gas-phase ion-pair formation e⁻ + MoMeCl5 → MoCl5⁻ + CH3⁺ + e⁻ / B2GP-PLYP-D3(BJ)//ωB97X-D3(BJ) (remark: not checked against measurements) / reaction threshold energy from thermochemistry at 0 K 6.40 eV
gas-phase dissociative ionization e⁻ + Rh(C5Me5) → Rh⁺ + C5Me5 + 2 e⁻ / ωB97M-V//ωB97X-D3(BJ) (remark: not checked against measurements; an atom's spin-orbit lowering may be too small) / reaction threshold energy from thermochemistry at 0 K 10.16 eV
dissociative attachment process e + WFCl2 → Cl + WFCl⁻ in the gas phase / r2SCAN-D4//ωB97X-D3(BJ) (remark: not checked against measurements; a ground state's spin is unsure) / reaction threshold energy from thermochemistry at 0 K 3.06 eV
SiCl(OSiH3) + Cl⁺ + 2e⁻ channel in the electron ionization of gas-phase SiCl2(OSiH3) / CCSD(T)//ωB97X-D3(BJ) (remark: not checked against measurements) / reaction threshold energy from thermochemistry at 0 K 15.62 eV
the gas-phase dissociative electron attachment e⁻ + AsHCl2 → AsCl2⁻ + H / B2GP-PLYP-D3(BJ)//ωB97X-D3(BJ) (remark: not checked against measurements; a ground state's spin is unsure) / reaction threshold energy from thermochemistry at 0 K 0.96 eV
SiHFCl + F⁺ + 2e⁻ channel in the electron ionization of gas-phase SiHF2Cl / PBE0-D3(BJ)//ωB97X-D3(BJ) (remark: not checked against measurements) / reaction threshold energy from thermochemistry at 0 K 23.98 eV
the gas-phase dissociative electron attachment e⁻ + Nb(OMe)3 → Nb(OMe)2⁻ + OCH3 / PBE0-D3(BJ)//ωB97X-D3(BJ) (remark: not checked against measurements) / reaction threshold energy from thermochemistry at 0 K 3.45 eV
C2H2⁺ + H + 2e⁻ channel in electron ionization of gaseous C2H3, parent molecule: vinyl radical / r2SCAN-D4//ωB97X-D3(BJ) (remark: not checked against measurements) / reaction threshold energy from thermochemistry at 0 K 12.91 eV
production of SH⁻ plus Hf(SH)3 by dissociative attachment of a free electron to vapor-phase Hf(SH)4 / CCSD(T)//ωB97X-D3(BJ) (remark: not checked against measurements) / reaction threshold energy from thermochemistry at 0 K 1.87 eV
gas-phase dissociative electron attachment e⁻ + tBuI → tBu + I⁻, parent molecule: tert-butyl iodide / PBE0-D3(BJ)//ωB97X-D3(BJ) (remark: not checked against measurements) / reaction threshold energy from thermochemistry at 0 K -0.77 eV
dissociative attachment process e + PtI4 → I + PtI3⁻ in the gas phase / PBE0-D3(BJ)//ωB97X-D3(BJ) (remark: not checked against measurements) / reaction threshold energy from thermochemistry at 0 K -2.51 eV
dissociative attachment process e + SnF2Br2 → Br + SnF2Br⁻ in the gas phase / r2SCAN-D4//ωB97X-D3(BJ) (remark: not checked against measurements) / reaction threshold energy from thermochemistry at 0 K -0.97 eV